Computed values

rev-vdW-DF2 gives CaPb3Mo2O10 [Pmm2] an energy of formation of -1.9 eV/atom.
HSE06 gives the (0 1 0) surface plane of La₃Rh₂In₃ [C2/m] (slab thickness = 11.9 Å) (remark: doubtful: it includes the strain energy of another functional's geometry) a surface energy of 1.2 J/m2.
r²SCAN+SOC predicts that a neutral vanadium-on-tungsten antisite in WTi₂VC₄ [R3̄m] (32-atom simulation cell, with respect to the elemental phases) has a defect formation energy of -1.3 eV.
mBEEF predicts that Zn2Ta3NbN8 [R-3m] has a mean electron mass of 0.20 m_e.
PBEsol+DMFT predicts that CaMnF₆ [P312] has a largest lasting moment of a d shell in the paramagnet of 2.950 μB and a largest instantaneous moment of a d shell of 3.100 μB.
MACE-MPA-0 (machine-learned potential) predicts that Fe₂Pd₈Au [C2/m] has an energy of formation of -0.1 eV/atom.
TM gives TaRhNi₂ [Amm2] a density of states within about 0.4 eV of the Fermi level of 0.490 states/eV per atom.
GW (G₀W₀@r²SCAN) gives KYSiSe₂S₂ [P2₁] a calculated band gap of 4.1 eV.
r²SCAN+SOC gives Y9ZrIn6 [P1] (far pair) (remark: doubtful: it includes the strain energy of another functional's geometry) an interaction energy of the pair (negative for attraction) of 0.654 eV.
WC gives Ir [I4/mmm] a density of states within about 0.4 eV of the Fermi level of 0.966 states/eV per atom.
r²SCAN+D3(BJ) predicts that a neutral oxygen vacancy (site 3 of 5) in Zr₂O [P312] (in the zirconium-rich limit, using a cell of 36 atoms) has a defect formation energy of -0.7 eV.
PBEsol predicts that a neutral Na vacancy in KNaSmNbO5 [P4/nmm] (36-atom cell) has a mean outward shift of the defect site's first shell of neighbours of 0.052 Å and a largest shift of a host atom of 0.253 Å.
r2SCAN gives the (1 1 0) surface plane of PtAu₃ [P4/mmm] (slab thickness = 4.1 Å) a work function of 5.6 eV.
N12-SX gives the (0 1 0) surface plane of CdNiF₄ [Cmmm] (slab thickness = 10.4 Å) an ionization energy of 8.3 eV.
HSEsol gives MnCoPtGa [F-43m] a density of states within about 0.2 eV of the Fermi level of 0.241 states/eV per atom, a spin polarisation near the Fermi level of 10.29 % and a largest spin moment on one atom of 3.908 μB.
r²SCAN+SOC predicts that tungsten substituting for molybdenum (14-fold site) in Mo₄Cr₃ [Cmmm] (substitution level 1/16) (remark: doubtful: it includes the strain energy of another functional's geometry) has a substitution energy of 0.0 eV.
SOGGA11 gives a neutral germanium-on-scandium antisite (next to 6 Ga and 1 Ge) in Sc₄Ga₃Ge [Pmm2] (32-atom simulation cell, with respect to the elemental phases) (remark: doubtful: it includes the strain energy of another functional's geometry) a defect formation energy of 2.2 eV.
HSE06 gives K4MnCl6 [Im-3m] a calculated widest gap near the Fermi level of 4.642 eV, a calculated gap between filled and empty levels of 4.642 eV and a largest spin moment on one atom of 4.620 μB.
LDA gives Ba₃AsPS₈ [P3m1] an energy of formation of -1.3 eV/atom.
PBEsol gives the (0 1 0) surface plane of Ir₂MnTe₆ [C2/m] (slab thickness = 4.0 Å) a surface energy of 0.8 J/m2.
PBEsol predicts that the (112̄0) surface plane of Sc₃Zn₂Ga [P3̄m1] (slab thickness = 7.0 Å) has a density of states within about 0.2 eV of the Fermi level of 0.884 states/eV per atom.
PET-OMat-S (machine-learned potential) gives lithium substituting for silicon in ZrSiO₄ [I4₁/amd] (substitution level 1/6) a substitution energy of 10.0 eV.
SOGGA gives Pb₃SSe₂ [C2/c] a calculated widest gap near the Fermi level of 0.250 eV and a calculated gap between filled and empty levels of 0.250 eV.
HSE06 gives the (112̄0) surface plane of KTlCl₂ [R3m] (slab thickness = 8.7 Å) a mean distance to the nearest neighbour of 2.999 Å, a distance between the film's outermost nuclei of 6.796 Å and a shortest distance between two atoms of 2.877 Å.